Simulation summary

With LDA, we obtain for a neutral Se-site vacancy in a sheet of Zr$_{3}$S$_{4}$Se$_{2}$ (27-atom cell) (remark: doubtful) a net spin moment of the cell of 0.499 μB and a largest spin moment on one atom of 0.045 μB.
With rev-vdW-DF2, we obtain for substitutional S on the Br site (site 2 of 2) in CsBrF$_{4}$ (cesium tetrafluoridobromate(III)) in C2/m (1 in 4) a net spin moment of the cell of 1 μB and a largest spin moment on one atom of 0.420 μB.
Calculations on the neutral F interstitial in ordered W$_{0.25}$Mo$_{0.75}$Se$_{2}$ in P-6m2 (36-atom cell) with PBE+D3(BJ) (remark: doubtful: the moment doesn't fit the electron count, so bands are partly filled on this k-mesh) yield a net spin moment of the cell of 0.758 μB and a largest spin moment on one atom of 0.220 μB.
Calculations on substitutional Sb on the S site (site 6 of 6) in ordered Mg$_{0.125}$Zn$_{0.875}$S$_{0.75}$Se$_{0.25}$ in P3m1 (5.56% Sb) with PBEsol (remark: doubtful: the moment doesn't fit the electron count, so bands are partly filled on this k-mesh) yield a net spin moment of the cell of 0.750 μB and a largest spin moment on one atom of 0.167 μB.
With r²SCAN, we obtain for a neutral In-site vacancy in ordered In$_{0.5}$Al$_{0.5}$As$_{0.5}$P$_{0.5}$ in Pmm2 (32-atom cell) (remark: doubtful: the moment doesn't fit the electron count, so bands are partly filled on this k-mesh) a net spin moment of the cell of 0.788 μB and a largest spin moment on one atom of 0.152 μB.
With PBE, we obtain for substitutional Zn on the Bi site in a sheet of BiSbSe$_{3}$ (1 in 7) (remark: doubtful) a net spin moment of the cell of 0.000 μB and a largest spin moment on one atom of 0.000 μB.
Calculations on Ba substituting for Rb in RbLuSe2 in R-3m (1 in 7) with HSEsol (remark: doubtful) yield a net spin moment of the cell of 1 μB.
With rSCAN, we obtain for a neutral C-site vacancy in SiC (carborundum) in R3m (under +2% of biaxial strain in the (111) plane, 54-atom cell) (remark: doubtful) a net spin moment of the cell of 0.205 μB and a largest spin moment on one atom of 0.019 μB.